With DFT-PBEsol, we obtain for a neutral interstitial hydrogen atom in monoclinic Co₄HfZn₈ (C2/m) (vs. pure elements, 26 atoms/cell) an energy of formation of -0.25 eV.